Calculated properties

TiAlN2 (space group P4/mmm, No. 123) by GGA-PBEsol -> stiffness matrix element C13 155.6 GPa, stiffness matrix element C33 467.3 GPa, stiffness matrix element C44 194.0 GPa
InBNP (space group R3m, No. 160) by r²SCAN+D3(BJ) -> directionally averaged hole effective mass (harmonic mean) 0.249 m_e
Ta2MoCN2 (space group Amm2, No. 38) by GGA-PBEsol -> density of states within about 0.2 eV of the Fermi energy 0.184 states/eV per atom
Li2PdIn (space group F-43m, No. 216) by GGA-PBEsol -> frequency of the lowest Γ-point optical mode (negative values denote imaginary frequencies) 144.3 1/cm
WTaCSi (space group R3m) by PET-OMAD-S (machine-learned potential) -> stiffness matrix element C11 206.2 GPa, stiffness matrix element C12 164.4 GPa, stiffness matrix element C13 227.3 GPa, stiffness matrix element C33 356.5 GPa, stiffness matrix element C44 -46.09 GPa
MnFe2Ni (space group P4/mmm), +2% uniaxial strain along [001], other dimensions held by LDA (remark: doubtful) -> mean nearest-neighbour distance 2.408 angstrom, shortest Mn–X distance (X in the first shell) 2.408 angstrom, maximum distance from Mn to its first-shell neighbors 2.421 angstrom
CoCu5 (space group P4/mmm, No. 123) by EAM (force field) -> frequency of the lowest Γ-point optical mode (negative values denote imaginary frequencies) 84.71 1/cm
Cd5S3SeTe (space group Imm2), at 8 GPa by GGA-PBE -> calculated band-gap energy 0.7 eV
MnZnTi2O6 (space group R3, No. 146), +1.5% [1-100]/[11-20] shear strain by GGA-PBE -> net magnetization 0.5 μ_B/atom
HfNbO4 (space group P-4m2), +2% biaxial strain in the (001) plane, other dimensions held by PET-MAD-S 1.6 (machine-learned potential) -> strain energy 16.30 meV/atom, average of the two in-plane principal stresses (tension taken as positive) 11.77 GPa
Sr2ZrTiO6 (space group P4/mcc) by GGA-PBEsol -> me* 0.79 m_e
PbHfN2 (space group P3m1) by PBE+D3(BJ) (remark: doubtful) -> formation energy -0.6 eV atom⁻¹
GaBCO, sheet, on the lattice of AlBCO by GGA-PBEsol (remark: doubtful) -> EA 4.7 eV
TiTaW2Mo4 (space group R-3m, No. 166) by GGA-PBE (remark: doubtful: it includes the strain energy of another functional's geometry) -> formation energy -0.1 eV atom⁻¹
GeCO4 (space group F-43m, No. 216) by r²SCAN -> calculated direct gap Eg,dir 3.950 eV
Li6O2ClBr (space group P4/mmm, No. 123), (001) biaxial strain, ε = +2% by MACE-MPA-0 (machine-learned potential) (remark: without LO-TO splitting) -> highest optical phonon frequency at Γ 572 1/cm
AgAuSn8 (space group C222) by PET-OMat-S (machine-learned potential) -> frequency of the lowest Γ-point optical mode (negative values denote imaginary frequencies) 21.35 1/cm
selenium (Se) (space group P3_121, No. 152), (0001) biaxial strain, ε = +1% by PBE+D3(BJ) (remark: without LO-TO splitting) -> highest optical phonon frequency at Γ 205 1/cm [experiment: unstrained Se (trigonal, P3121): highest zone-centre phonon = 29.5 meV (A1 mode, Raman)]
SnWO5 (space group Pm, No. 6), (010) biaxial strain, ε = +1.5% by r²SCAN -> average volume per atom 14 Å³ per atom
ScGaB2N4 (space group Amm2, No. 38) by GGA-PBEsol -> average volume per atom 9 Å³ per atom
Cu3AgCl4 (space group P-43m, No. 215) by GFN1-xTB (tight binding) -> frequency of the lowest Γ-point optical mode (negative values denote imaginary frequencies) 58.87 1/cm
pyrite-type palladium diarsenide by GGA-PBE -> theoretical density 7.596 g/cc, mean nearest-neighbour distance 2.485 angstrom, cell length a 6.074 angstrom, average of the 6 shortest interatomic distances from the Pd site 2.534 angstrom [experiment: density = 7.935 g/cm³ (pyrite, 298 K), a = 5.98 Å (pyrite)]
Ge3Si2 (space group R3m) by MACE-MPA-0 (machine-learned potential) -> formation energy 0.0 eV atom⁻¹
TiMo3N4 (space group P-3m1, No. 164), (0001) plane strained biaxially by +2%, remaining dimensions unchanged by SevenNet-l3i5 (machine-learned potential) -> strain energy 15.52 meV/atom, average of the two in-plane principal stresses (tension taken as positive) 12.30 GPa